Simulation summary

amorphous InGaZnO4 with a low mass density of 5.53 g cm⁻³, Ga atom (bonded to 4 O; 2.33 Å from the defect) at interstitial H (charge -1; as a hydroxyl; nearest metals Ga at 2.3 Å, Ga at 2.4 Å, Ga at 3.0 Å, Ga at 3.0 Å and Ga at 3.1 Å) by HSE06 on r2SCAN geometries (remark: such values missed their lab check; a learned potential made the glass; metals trap two of the electrons, and in HSE06 such forms are almost never as stable as charge +1; includes a lasting rearrangement of the glass) -> NQCC C_Q for Ga-71 22.7 MHz